DFT results

monoclinic Pr2MgPd4Ag2 (No. 12) by DFT-r2SCAN -> energy of formation -0.56 eV per atom
SrLaNi3As3O (P4/nmm) by DFT-r2SCAN -> energy of formation -1.31 eV per atom
trigonal LiSiS (No. 164) by DFT-HSE06 -> energy of formation -0.88 eV per atom
tetragonal Sr5Hg2Si (No. 140) by DFT-r2SCAN -> energy of formation -0.41 eV per atom
fergusonite LuNbO4 (C2/c) by DFT-HSE06 -> energy of formation -3.25 eV per atom
BaInGa3 (I4mm) by DFT-r2SCAN -> energy of formation -0.48 eV per atom
tetragonal Y2PdH2 (No. 139) by DFT-r2SCAN -> energy of formation -0.80 eV per atom
monoclinic KNbOBr4 (No. 5) by optB86b-vdW -> energy of formation -1.57 eV per atom
rhombohedral KSnF3 (potassium trifluorostannate(II)) (No. 161) by DFT-r2SCAN -> energy of formation -2.67 eV per atom
triclinic Li2(NH3)CN2 (No. 1) by r2SCAN+rVV10 -> energy of formation -0.55 eV per atom
cubic LiZrPtAl (No. 216) by DFT-r2SCAN -> energy of formation -0.96 eV per atom
NiSi3P4 (P-43m) by r2SCAN+rVV10 -> energy of formation -0.28 eV per atom
rhombohedral BaMgNH (No. 160) by DFT-r2SCAN -> energy of formation -0.60 eV per atom
tetragonal Mg2PdIn2 (No. 99) by r2SCAN+rVV10 -> energy of formation -0.34 eV per atom
trigonal Ti2O3(TeO3) (No. 157) by DFT-r2SCAN -> energy of formation -2.53 eV per atom
trigonal As2Se3 (diarsenic triselenide) (No. 164) by r2SCAN+rVV10 -> energy of formation -0.10 eV per atom [experiment: As2Se3 (monoclinic, P21/c): formation enthalpy -102.5 kJ/mol (298.15 K)]